At the r2SCAN level, a Zn atom (bonded to 4 O; 3.55 Å from the defect) at an O vacancy holding one H (charge +1; as H on metal; the missing O was bonded to 4 Zn; nearest metals Zn at 2.0 Å, Zn at 2.0 Å, Zn at 2.0 Å, Zn at 3.0 Å and Zn at 3.4 Å) in amorphous multicomponent oxide with In, Ga and Zn cations in a mole ratio of 1:1:4 (remark: such values missed their lab check; a learned potential made the glass) shows a quadrupole coupling C_Q of ⁶⁷Zn of 24.0 MHz and a field-gradient asymmetry η of 0.02.
At the r2SCAN+rVV10 level, the reaction Pb (adatom) + Ge (top layer) → Pb (top layer) + Ge (adatom) (incorporation of an adatom) on clean Si(001)-2×1, with its top layer of Ge (2.36 nm² surface cell) (remark: its k-points omit Γ, so the gap may be too wide) shows a highest occupied level of the slab (with Pb as an adatom, relative to vacuum) of -4.98 eV, a lowest unoccupied level of the slab (with Pb as an adatom, relative to vacuum) of -4.31 eV, a highest occupied level of the slab (with Pb in the top layer, and the Ge atom that it displaced as an adatom nearby, relative to vacuum) of -5.07 eV and a lowest unoccupied level of the slab (with Pb in the top layer, and the Ge atom that it displaced as an adatom nearby, relative to vacuum) of -4.37 eV.
At the ωB97M-V/SMD//B3LYP-D4 level, the first transition state of In-O bond breaking in the aqueous etching of In$_2$O$_3$ by HF (modeled with the In(OH)$_2$(H$_2$O)-OIn(OH)$_2$(H$_2$O) cluster) (3 further explicit waters, etchant at 1 mol/L, a path on which the metal first binds the new group; at this point: In-F forms) shows a In-O Wiberg bond order (bond to the leaving group) of 0.41, an intrinsic atomic orbital charge on the central In of 1.65 e, an intrinsic atomic orbital charge on the leaving O of -0.91 e and a In-F Wiberg bond order (forming bond) of 0.09.
According to r2SCAN+rVV10, the clean InP(110) surface after uptake of 16.3 H atoms/nm² (surface unit cell of 1.47 nm²) (remark: a rebuilt layer, which a real surface needn't reach; from a provisional projection) has a mean ICOHP of the intact back bonds to In before the modification (surface P bonded to 1 H of the added atoms) of -4.38 eV and a mean ICOHP of the intact back bonds to In after the modification (surface P bonded to 1 H of the added atoms) of -4.37 eV.
At the r2SCAN level, an In atom (bonded to 5 O; 3.33 Å from the defect) at interstitial H (charge -1; as H on metal; nearest metals In at 1.8 Å, In at 1.9 Å, In at 3.2 Å, In at 3.3 Å and In at 3.4 Å) in amorphous form of In$_2$O$_3$ (remark: such values missed their lab check, which had only other elements; a learned potential made the glass; usually not the lowest form at this charge; includes a lasting rearrangement of the glass; the sign means little, as η is near 1) shows a quadrupole coupling C_Q of ¹¹⁵In of 90 MHz and a field-gradient asymmetry η of 0.95.
According to r2SCAN on r2SCAN+rVV10 geometries, a surface Si atom (bonded to 4 Ni and Si, and to C of the adsorbate; 0.2 Å above the adsorbate-free surface's top heavy atom; one of 2 alike) beside intact adsorbed C2H2 on bare NiSi(010), in the setting Pnma, whose b is the shortest axis (coverage 0.89 per nm²) (remark: the thin slab distorts; the surface is metastable, as it has a lower form) has a Bader charge of Si (ground state) of 0.92 e and a Bader charge of Si (with the core hole, counting its charge) of 0.04 e.
According to r2SCAN, Pt at an interstitial site in rutile SnO$_2$ has a distance from the Pt atom to its nearest neighbour, O (charge +4) of 1.98 Å, a distance from the Pt atom to its nearest neighbour, O (charge +3) of 1.99 Å and a distance from the Pt atom to its nearest neighbour, O (charge +2) of 2.00 Å.
At the transition-state theory on RPBE//r2SCAN+rVV10 level, the reaction PH2* + H* → PH* + H2(g) (elimination from an adsorbed fragment; the group's H leaves with the other site's H) at two neighbouring rebonded atoms at a step's foot (Si-PH2 and Si-H) on otherwise H-covered Si(001)-(2×1) with SB steps (rebonded) (surface cell area 4.73 nm²) (remark: not checked against measurements; the saddle may be that of another motion) shows a log10 of the rate constant of crossing the barrier in s⁻¹ (400 °C) of -1.3, a log10 of the rate constant of crossing the barrier in s⁻¹ (600 °C) of 2.6, a log10 of the rate constant of crossing the barrier in s⁻¹ (800 °C) of 5.1 and a log10 of the rate constant of crossing the barrier in s⁻¹ (1000 °C) of 6.8.
At the rev-vdW-DF2 level, chain-C6 adsorbed on Mo(321) (chain-C6: a chain of bare carbon atoms) shows a net Bader charge on the adsorbate of -3.47 e, a work function change on adsorption (one adsorbate per 1.11 nm²) of 0.22 eV and a highest harmonic wavenumber of the adsorbate of 1334 cm-1.
According to transition-state theory on HSE06-D3(BJ)//r2SCAN+rVV10, the reaction [C6H14Si]H* + RuO4 → [C6H14Si]ORuO2(OH)* at a full inhibitor layer of butyl(dimethylamino)dimethylsilane (bound by SiMe2(nBu)(NMe2) + H* → SiC6H15* + C2H7N; 2.1 per nm²) on amorphous SiO2 with 4.1 OH per nm² (1.45 nm² cell, gas at 10 Pa) (remark: not checked against measurements; its electronic state is in doubt; one patch of a glass that a learned potential made; the slab has a lower form; with estimated vibrations) has a Arrhenius activation energy of the reaction from the adsorbed state (250 °C) of 0.89 eV, a log10 of the rate constant of the reaction from the adsorbed state in s⁻¹ (250 °C) of 4.1, a log10 of the reverse rate constant in s⁻¹ (250 °C) of -7.9 and a log10 of the forward rate per site in s⁻¹, ignoring the reverse reaction (250 °C) of -2.0.
According to HSE06 on r2SCAN geometries, an O atom (bonded to 1 In, 1 Ga and 1 Zn; 3.05 Å from the defect) at interstitial H (charge -1; as H on metal; nearest metals Zn at 1.6 Å, In at 2.5 Å, Zn at 2.7 Å, Zn at 3.0 Å and In at 3.1 Å) in amorphous InGaZnO4 of low density (4.75 g/cm³) (remark: such values missed their lab check; a learned potential made the glass; usually not the lowest form at this charge; includes a lasting rearrangement of the glass) has a quadrupole coupling C_Q of ¹⁷O of 4.57 MHz.
According to r2SCAN, a vacancy–H defect pair (Vac$_{\mathrm{La}}$–H$_{\mathrm{i}}$) in rhombohedral AlLaO$_3$ (R$\bar{3}$c) (net charge -2 e) has a Bader charge of O (one atom 1.6 Å from the defect's centre) of -1.49 e, a Bader charge of O (mean over 4 atoms 2.6 Å from the defect's centre) of -1.55 e, a Bader charge of O (mean over 2 atoms 2.8 Å from the defect's centre) of -1.55 e, a Bader charge of Al (mean over 2 atoms 2.8 Å from the defect's centre) of 2.51 e, a Bader charge of O (mean over 4 atoms 3.1 Å from the defect's centre) of -1.56 e and a Bader charge of La (one atom 3.3 Å from the defect's centre) of 2.15 e.
At the HSE06 ΔSCF on r2SCAN geometries level, substitutional Sb on the Hf site in zircon-type HfSiO$_4$ (charge -1, atom: O with 1 Si at 1.61 Å, 1 Hf at 2.16 Å and 1 Sb at 2.24 Å, 2.2 Å from the defect) (remark: such values missed their lab check) shows a core-level O 1s binding-energy shift (relative to the perfect crystal) of -0.77 eV.
At the a mean-field microkinetic model on r2SCAN+rVV10//rev-vdW-DF2 (worse than guessing on published processes) level, thermal ALD of Rh on Rh(111) from Rh(C2H4)2Cp, then HI, then H2 (doses: 10 Pa for 2 s then 100 Pa for 10 s then 100 Pa for 10 s, with 5 s purges) (remark: this model missed its lab check; the model has no sink for the precursor's carbon, so any that stays limits growth; the slab's lower magnetic state isn't used; near this end, the cycles swing, perhaps falsely, and their mean is taken) shows a lowest temperature of the ALD window (scanned from 50 to 400 °C) of 200 °C.
According to PBEsol, layered hexagonal phase of AlN with an antimony cation fraction of 16.7%, constrained to stay flat (zero pressure, one Al$_{40}$Sb$_8$N$_{48}$ SQS) (remark: not checked against measurements) has an energy relative to the wurtzite phase of 237.9 meV per formula unit.
According to r2SCAN, an O atom (bonded to 3 In; 2.24 Å from the defect) at an O vacancy holding two H (charge +2; as one H on metal and a hydroxyl; the missing O was bonded to 4 In and 1 Zn; nearest metals Zn at 2.0 Å, In at 2.3 Å, In at 2.6 Å, In at 2.7 Å and In at 2.8 Å) in In-Zn-O in the amorphous phase (In:Zn at. ratio 5:1) (remark: such values missed their lab check; a learned potential made the glass) has a quadrupole coupling C_Q of ¹⁷O of 2.78 MHz and a field-gradient asymmetry η of 0.61.